Computed values

According to PBEsol, the band of the Si-H stretch of SiH bonded to three Si (2 modes per cell) at the reacting site before the step SiH3Cl(g) → SiH3* + Cl* (at two bonded surface atoms (bare Si and bare Si)) on otherwise H-terminated Si(110) (1.3 nm² cell) has a mean length of the stretching bonds of 1.509 Å.
According to PBEsol, the band of the Si-O stretch of O bonded to Hf and Si (mixed with the antisymmetric Hf-O stretch of O bonded to Hf and Si; the 2nd highest in wavenumber of 3 such; one mode per cell) at the reacting site after the step O-H* + (O)2HfCl2* → (O)3HfCl* + HCl (earlier: HfCl4 binds at O-H and loses Cl as HCl, then the grafted group loses Cl as HCl to another O-H) on a-SiO2 (4.1 OH/nm²) (1.5 nm² cell) (remark: one small patch, and a learned potential made the glass; the product may have lower forms) has a mean length of the stretching bonds of 1.622 Å.